Simulation summary

Within r²SCAN, monoclinic Mn6AlSi (C2/m) is found to have a volume of 13.3 Å³ per atom.
orthorhombic CsTeF5 (Pnma) was studied in HSE, where its calculated least direct gap equals 6.36 eV.
Within r²SCAN, tetragonal Mn3GeN (I4/mcm) is found to have a bulk modulus of 104 GPa.
Within r2SCAN+rVV10, PS2 (P21) is found to have a bulk modulus of 15 GPa.